First-principles data

Within r²SCAN, Al4Fe9La6As (#140) is found to have a density of 6.22 g/cm³, an energy above competing phases of 53 meV/atom, a cohesive energy of 4.46 eV/atom and a states at Fermi level of 0.80 per eV per atom. Ga on Zr's site in Pb3ZrTi2O9 (Pmm2) was studied in r2SCAN, against HSE06's band edges, where its defect's acceptor level, above the valence-band top equals 0.33 eV, its defect's deepest level, from the nearer band edge equals 0.33 eV, its peak of the defect's emission equals 2.00 eV and its defect's classical barrier to capture equals 0.95 eV. Within r2SCAN+rVV10, PtCaSb (#216) is found to have a net moment of 0.00 μB/atom. ordered AlSb0.25As0.75 (#215) was studied in HSEsol, where its energy of formation equals -0.49 eV/atom. Within r2SCAN+rVV10, IrCoSb4C6O6F26 (#1) is found to have an energy of formation of -1.90 eV/atom. NaK2BP2 (#12) was studied in r²SCAN, where its energy of formation equals -0.54 eV/atom. The (001) surface of Y3Pd2Au3 (P4/mmm) was studied in r²SCAN, where its surface energy equals 1.31 J/m2. ZnCd2S3 (#44) (gap: HSE06, wavelength: 589, thickness: 500) was studied in r²SCAN, where its calculated Kane energy of the transition across the least direct gap equals 2.88 eV. a Co7Mn(0001) slab (#187) was studied in r²SCAN (remark: on the MnCo3 side of (0001), nearest to Mn), where its barrier to splitting gaseous CO2 in r2SCAN equals 0.045 eV. Within r²SCAN, a Ni2LaP2(001) slab (#139) (nonmagnetic calculation) is found to have a work function of 1.86 eV. Sr3Rh2Sb3 (Cmcm) was studied in r2SCAN+rVV10, where its volume equals 26.3 Å³/atom. Within DD-RSH-CAM, Ba(ClO3)2·H2O (C2/c) is found to have a calculated band gap by DD-RSH-CAM of 9.91 eV. Au2Ta (#71) was studied in r²SCAN, where its energy of formation equals -0.06 eV/atom. BaLiP (#194) was studied in r²SCAN, where its volume equals 25.7 Å³/atom. A Sc substitutional on Al (ScAl) in aluminum monoxycarbide (#166) was studied in r2SCAN, against HSE06's band edges, where its defect's acceptor level, above the valence-band top equals 1.64 eV and its defect's deepest level, from the nearer band edge equals 0.12 eV. A H interstitial defect (H_i) in luzonite-type In0.75Ga0.25As (#215) was studied in r2SCAN+rVV10, where its binding energy of one added H atom equals -1.53 eV, its volume that one added H atom takes up equals 17.9 Å³ and its change of the cell's net moment with one H atom added equals 0.00 μB. Within r²SCAN, Ag2AlBSe4 (I-4) is found to have a net moment of 0.00 μB/atom. Within r²SCAN, BiIrO4 (P21/c) is found to have a volume of 12.7 Å³/atom. Within HSE, SnAgLa3Se7 (#173) is found to have a calculated least direct gap of 2.33 eV. AgCdGaTe3 (C222) was studied in r2SCAN+rVV10, where its volume equals 31.6 Å³/atom. In3Hg (#194) was studied in r2SCAN+rVV10, where its calculated band gap equals 0.00 eV. The (101) surface of Ag16Mg7HgGe8O32 (I-4) was studied in r²SCAN, where its surface energy equals 0.77 J/m2. Cu2Ir4B3 (#38) was studied in r²SCAN, where its density equals 15.23 g/cm³, its energy above competing phases equals 1 meV/atom, its cohesive energy equals 6.30 eV/atom and its states at Fermi level equals 0.28 per eV per atom. Within r²SCAN, LiMoSbO6 (Pna21) is found to have a net moment of 0.00 μB/atom.